Calculated properties

[r²SCAN+rVV10 with HSE06 band edges] Pnma LaAsTe(001) covered by P4/mmm NbRu(111) (remark: this method failed a lab check: a barrier's change between two metals on one substrate): φ_Bn = 0.03 eV, φ_Bp = 0.42 eV
[r²SCAN+rVV10 with HSE06 band edges] Pa-3 ruthenium diselenide (100) covered by P-6m2 molybdenum monocarbide (10-10) (remark: this method failed a lab check: a barrier's change between two metals on one substrate): φ_Bn = -0.10 eV, φ_Bp = 1.33 eV
[r²SCAN with HSE06 band edges] Pt2Te3/4H-SiC(000-1) interface (remark: this method failed its lab check): φ_Bn = 1.58 eV, φ_Bp = 1.56 eV
[r²SCAN with HSE06 band edges] tantalum disilicide/H-terminated diamond(111) interface (remark: this method failed its lab check): φ_Bn = 4.74 eV, φ_Bp = 0.55 eV